1. Ge3Si [R3m], +2.4% biaxial strain in the (11-20) plane: r2SCAN volume 23.0 Å³/atom
2. CsAu3Se2 [P-3m1], -1.5% biaxial strain in the (10-10) plane: MACE-MPA-0+D3(BJ) (machine-learned potential) energy relative to the unstrained cell 1.024 meV/atom, mean in-plane stress, positive in tension -0.374 GPa
3. CaGeMoO6 [P312]: PBE formation energy -2.11 eV/atom
4. AlB2N3 [Cm], +2.4% biaxial strain in the (001) plane: LDA electron effective mass 1.97 m_e